single Ag atom adsorbed at the B step edge (triangular microfacet) of Zr(0001) | PBEsol | nearest-neighbour distance to Zr at the foot of the step 2.91 angstrom | Hirshfeld spin moment, absolute value, at the step's foot 0.00 μ_B